Simulation summary

amorphous In-Ga-Zn oxide (In:Ga:Zn = 1:1:2), O atom (bonded to 1 In, 1 Ga and 1 Zn; 3.04 Å from the defect) at interstitial H (charge -1; as a hydroxyl; nearest metals Ga at 2.3 Å, Ga at 2.4 Å, In at 2.8 Å, In at 2.8 Å and Zn at 2.9 Å); LAK on r²SCAN geometries (remark: such values missed their lab check; a learned potential made the glass; it may ionize in a larger cell; metals trap two of the electrons, and in HSE06 such forms are almost never as stable as charge +1; includes a lasting rearrangement of the glass); C_Q (e²qQ/h) of ¹⁷O: 5.29 MHz
amorphous indium gallium zinc oxide with an atomic ratio of In:Ga:Zn = 5:1:3, O atom (bonded to 2 Ga and 1 Zn; 3.90 Å from the defect) at interstitial H (charge -1; as H on metal; nearest metals Zn at 1.7 Å, In at 1.9 Å, Zn at 2.5 Å, Ga at 2.9 Å and In at 3.2 Å); HSE06 on r²SCAN geometries (remark: such values missed their lab check; a learned potential made the glass; usually not the lowest form at this charge); C_Q (e²qQ/h) of ¹⁷O: 3.43 MHz
gallium zinc oxide (amorphous, 5 Ga per 1 Zn), O atom (bonded to 3 Ga; 2.79 Å from the defect) at interstitial H (charge -1; as a hydroxyl; nearest metals Ga at 2.4 Å, Ga at 2.5 Å, Zn at 2.8 Å, Ga at 2.9 Å and Ga at 3.0 Å); LAK on r²SCAN geometries (remark: such values missed their lab check; a learned potential made the glass; metals trap two of the electrons; includes a lasting rearrangement of the glass); C_Q (e²qQ/h) of ¹⁷O: 5.02 MHz
amorphous In2O3, O atom (bonded to 4 In at 2.15 to 2.24 Å), defect-free, quenched sample 6; r²SCAN with semicore states (remark: such values missed their lab check; a learned potential made the glass; the sign means little, as η is near 1); C_Q (e²qQ/h) of ¹⁷O: -1.82 MHz
indium gallium oxide (amorphous, 1 In per 2 Ga), O atom (bonded to 3 Ga at 1.86 to 1.95 Å), defect-free, quenched sample 6; LAK on r²SCAN geometries (remark: such values missed their lab check; a learned potential made the glass); C_Q (e²qQ/h) of ¹⁷O: 5.51 MHz
amorphous indium gallium zinc oxide with an atomic ratio of In:Ga:Zn = 4:2:3, O atom (bonded to 3 In and 1 Zn; 3.70 Å from the defect) at an O vacancy with one H 2.7 Å away (charge -1; as H on metal; the missing O was bonded to 1 In, 1 Ga and 1 Zn; the metals nearest to the vacant site are Zn at 1.8 Å, In at 1.8 Å, In at 2.8 Å, In at 2.9 Å and Ga at 3.1 Å); LAK on r²SCAN geometries (remark: such values missed their lab check; a learned potential made the glass; metals trap two of the electrons, and in HSE06 such forms are almost never as stable as charge +1); C_Q (e²qQ/h) of ¹⁷O: 2.06 MHz
amorphous Ga2O3 (a-Ga2O3), O atom (bonded to 3 Ga; 2.53 Å from the defect) at interstitial H (charge -1; as a hydroxyl; nearest metals Ga at 2.4 Å, Ga at 2.5 Å, Ga at 2.7 Å, Ga at 2.7 Å and Ga at 2.8 Å); LAK on r²SCAN geometries (remark: such values missed their lab check; a learned potential made the glass; metals trap two of the electrons); C_Q (e²qQ/h) of ¹⁷O: 5.03 MHz
amorphous Ga-Zn oxide (Ga:Zn = 2:1), O atom (neighbours Ga at 1.83 Å (which has 4 O), Ga at 1.88 Å (4 O), Zn at 2.06 Å (4 O); 2.06 Å from the defect) at an O vacancy (charge +2; the missing O was bonded to 3 Ga; nearest metals Ga at 2.1 Å, Ga at 2.1 Å, Ga at 2.6 Å, Ga at 2.8 Å and Zn at 2.9 Å); LAK on r²SCAN geometries (remark: such values missed their lab check; a learned potential made the glass); C_Q (e²qQ/h) of ¹⁷O: 5.79 MHz; quadrupolar asymmetry parameter ηQ: 0.56
amorphous indium gallium zinc oxide with an atomic ratio of In:Ga:Zn = 1:3:2, O atom (bonded to 1 In, 2 Ga and 1 Zn; 3.26 Å from the defect) at an O vacancy holding one H (charge +1; as H on metal; the missing O was bonded to 2 In, 1 Ga and 1 Zn; nearest metals In at 2.0 Å, Zn at 2.1 Å, In at 2.4 Å, Ga at 3.0 Å and Ga at 3.3 Å); r2SCAN (remark: such values missed their lab check; a learned potential made the glass; the sign means little, as η is near 1); C_Q (e²qQ/h) of ¹⁷O: -2.47 MHz; quadrupolar asymmetry parameter ηQ: 0.98
amorphous In-Ga-Zn oxide (In:Ga:Zn = 2:1:3), O atom (bonded to 2 In and 1 Ga; 3.17 Å from the defect) at interstitial H (charge -1; as H on metal; nearest metals In at 1.9 Å, In at 2.0 Å, In at 3.0 Å, Zn at 3.5 Å and Zn at 3.6 Å); LAK on r²SCAN geometries (remark: such values missed their lab check; a learned potential made the glass; usually not the lowest form at this charge; includes a lasting rearrangement of the glass); C_Q (e²qQ/h) of ¹⁷O: 4.14 MHz
indium gallium oxide (amorphous, 1 In per 5 Ga), O atom (bonded to 1 In and 2 Ga; 2.34 Å from the defect) at an O vacancy holding two H (charge +2; as one H on metal and a hydroxyl; the missing O was bonded to 1 In and 2 Ga; nearest metals Ga at 1.8 Å, Ga at 1.9 Å, In at 2.3 Å, Ga at 3.1 Å and Ga at 3.3 Å); LAK on r²SCAN geometries (remark: such values missed their lab check; a learned potential made the glass); C_Q (e²qQ/h) of ¹⁷O: 5.25 MHz
amorphous In-Zn oxide (In:Zn = 1:5), O atom (bonded to 5 Zn; 3.41 Å from the defect) at an O vacancy with one H 2.3 Å away (charge -1; as H on metal; the missing O was bonded to 1 In and 4 Zn; the metals nearest to the vacant site are Zn at 1.5 Å, Zn at 1.7 Å, Zn at 2.0 Å, Zn at 2.4 Å and In at 2.4 Å); HSE06 on r²SCAN geometries (remark: such values missed their lab check; a learned potential made the glass; it may ionize in a larger cell; metals trap two of the electrons, and in HSE06 such forms are almost never as stable as charge +1); C_Q (e²qQ/h) of ¹⁷O: -0.96 MHz
amorphous indium gallium zinc oxide with an atomic ratio of In:Ga:Zn = 5:1:6, O atom (bonded to 2 In and 2 Zn; 3.59 Å from the defect) (the lower in coupling of 2 such) at interstitial H (charge -1; as a hydroxyl; nearest metals Zn at 2.3 Å, Zn at 2.4 Å, Zn at 2.5 Å, In at 2.5 Å and Zn at 2.8 Å); HSE06 on r²SCAN geometries (remark: such values missed their lab check; a learned potential made the glass; it may ionize in a larger cell; metals trap two of the electrons, and in HSE06 such forms are almost never as stable as charge +1; the sign means little, as η is near 1); C_Q (e²qQ/h) of ¹⁷O: -2.82 MHz
amorphous indium gallium zinc oxide with an atomic ratio of In:Ga:Zn = 3:2:1, O atom (bonded to 3 In and 1 Zn; 2.66 Å from the defect) at an O vacancy holding one H (charge +1; as H on metal; the missing O was bonded to 1 Ga and 3 Zn; nearest metals Ga at 1.8 Å, Zn at 2.1 Å, Zn at 2.4 Å, Zn at 2.5 Å and In at 3.2 Å); LAK on r²SCAN geometries (remark: such values missed their lab check; a learned potential made the glass); C_Q (e²qQ/h) of ¹⁷O: -2.82 MHz
amorphous indium gallium zinc oxide with an atomic ratio of In:Ga:Zn = 3:1:1, O atom (bonded to 1 In and 2 Ga at 1.88 to 2.17 Å), defect-free, quenched sample 5; r²SCAN with semicore states (remark: such values missed their lab check; a learned potential made the glass); C_Q (e²qQ/h) of ¹⁷O: 5.40 MHz
amorphous In-Ga-Zn oxide (In:Ga:Zn = 1:1:4), O atom (bonded to 1 In and 2 Zn; 3.33 Å from the defect) at an O vacancy (charge 0; the missing O was bonded to 1 In and 2 Zn; nearest metals Zn at 1.6 Å, Zn at 1.7 Å, In at 1.8 Å, Zn at 2.8 Å and In at 3.0 Å); r2SCAN (remark: such values missed their lab check; a learned potential made the glass; the sign means little, as η is near 1); C_Q (e²qQ/h) of ¹⁷O: -3.38 MHz; quadrupolar asymmetry parameter ηQ: 0.99